First-principles data

compound, system, theory, remark, result
SOCl₂ on the (0001) face of low-quartz SiO₂ bearing 9.7 geminal silanol groups per nm², molecularly adsorbed at 0.70 per nm², r2SCAN+rVV10, -, deformation energy of the surface 0.02 eV; deformation energy of the adsorbate 0.00 eV; interaction energy of the deformed adsorbate and surface -0.41 eV; nonlocal dispersion term of the adsorption energy -0.20 eV; zero-point energy change on adsorption 0.02 eV; highest harmonic wavenumber of the adsorbate 1244 cm-1
"H2 adsorbed on Si(100)-(2×1), with one NH2 and one H on each dimer, and every NH2 on the same side of the row", "coverage 0.85 per nm², intact", r2SCAN+rVV10, -, deformation energy of the surface 0.00 eV; deformation energy of the adsorbate 0.00 eV; interaction energy of the deformed adsorbate and surface -0.06 eV; nonlocal dispersion term of the adsorption energy -0.03 eV; zero-point energy change on adsorption 0.06 eV; highest harmonic wavenumber of the adsorbate 4356 cm-1
"1,2,4-triazole adsorbed on TiN(111), with a full layer of NH in the places of the next N", molecularly adsorbed at 1.08 per nm², r2SCAN+rVV10, an idealized termination, deformation energy of the surface 0.11 eV; deformation energy of the adsorbate 0.02 eV; interaction energy of the deformed adsorbate and surface -0.68 eV; nonlocal dispersion term of the adsorption energy -0.23 eV
"MoCl₅ on H-covered Ru(0001) (θ_H = 1 ML, fcc hollows)", molecularly adsorbed at 0.99 per nm², r2SCAN+rVV10, -, deformation energy of the surface 0.07 eV; deformation energy of the adsorbate 0.11 eV; interaction energy of the deformed adsorbate and surface -1.02 eV; nonlocal dispersion term of the adsorption energy -0.49 eV; zero-point energy change on adsorption 0.00 eV; highest harmonic wavenumber of the adsorbate 428 cm-1
"hexafluorobutadiene adsorbed on hydroxylated monoclinic HfO2(-111), with 2.3 terminal OH and 2.3 bridging OH per nm²", molecularly adsorbed at 0.76 per nm², r2SCAN+rVV10, a bond of the surface opens, deformation energy of the surface 1.89 eV; deformation energy of the adsorbate 3.46 eV; interaction energy of the deformed adsorbate and surface -6.51 eV; nonlocal dispersion term of the adsorption energy -0.51 eV
"Si(OEt)4 adsorbed on Mo(110), with half a layer of O in threefold hollows (2×1)", molecularly adsorbed at 0.89 per nm², r2SCAN+rVV10, "at best metastable, as a reacted form is lower in r2SCAN+rVV10", deformation energy of the surface 0.11 eV; deformation energy of the adsorbate 0.42 eV; interaction energy of the deformed adsorbate and surface -2.20 eV; nonlocal dispersion term of the adsorption energy -1.09 eV
MoCl₅ adsorbed on hydroxylated α-Al₂O₃(0001) with 15.3 × 10¹⁴ bridging OH per cm², molecularly adsorbed at 0.73 per nm², r2SCAN+rVV10, "at best metastable, as a reacted form is lower in r2SCAN+rVV10; a bond of the surface opens", deformation energy of the surface 2.17 eV; deformation energy of the adsorbate 1.14 eV; interaction energy of the deformed adsorbate and surface -4.39 eV; nonlocal dispersion term of the adsorption energy -0.50 eV; zero-point energy change on adsorption 0.02 eV; highest harmonic wavenumber of the adsorbate 493 cm-1
"MoO2Cl2 adsorbed on θ-TaN(0001), with a full layer of NH in the places of the next N", "coverage 1.12 per nm², intact", r2SCAN+rVV10, an idealized termination, deformation energy of the surface 0.03 eV; deformation energy of the adsorbate 0.14 eV; interaction energy of the deformed adsorbate and surface -1.09 eV; nonlocal dispersion term of the adsorption energy -0.31 eV; zero-point energy change on adsorption -0.01 eV; highest harmonic wavenumber of the adsorbate 950 cm-1
H2S adsorbed on bare anatase TiO2(001), "coverage 0.78 per nm², intact", r2SCAN+rVV10, "the real surface's reconstruction is left out; at best metastable, as a reacted form is lower in r2SCAN+rVV10; a bond of the surface opens", deformation energy of the surface 0.41 eV; deformation energy of the adsorbate 0.01 eV; interaction energy of the deformed adsorbate and surface -1.27 eV; nonlocal dispersion term of the adsorption energy -0.11 eV; zero-point energy change on adsorption 0.09 eV; highest harmonic wavenumber of the adsorbate 2685 cm-1
TaCl5 adsorbed on β-Si3N4(0001) with 6.0 F and 6.0 NH per nm², "coverage 0.67 per nm², intact", r2SCAN+rVV10, -, deformation energy of the surface 0.07 eV; deformation energy of the adsorbate 0.23 eV; interaction energy of the deformed adsorbate and surface -1.06 eV; nonlocal dispersion term of the adsorption energy -0.47 eV; zero-point energy change on adsorption 0.02 eV; highest harmonic wavenumber of the adsorbate 420 cm-1
adsorbed H₂O₂ on a fluorinated monoclinic ZrO₂ (1̄11) surface carrying 18.0 F atoms per nm², molecularly adsorbed at 0.75 per nm², r2SCAN+rVV10, "the surface is metastable, as it has a lower form; a bond of the surface opens", deformation energy of the surface 0.44 eV; deformation energy of the adsorbate 0.04 eV; interaction energy of the deformed adsorbate and surface -1.56 eV; nonlocal dispersion term of the adsorption energy -0.21 eV; zero-point energy change on adsorption 0.08 eV; highest harmonic wavenumber of the adsorbate 3719 cm-1
SiMe3(NEt2) adsorbed on bare Cu(111), "coverage 1.14 per nm², intact", r2SCAN+rVV10, -, deformation energy of the surface 0.01 eV; deformation energy of the adsorbate 0.07 eV; interaction energy of the deformed adsorbate and surface -0.95 eV; nonlocal dispersion term of the adsorption energy -0.63 eV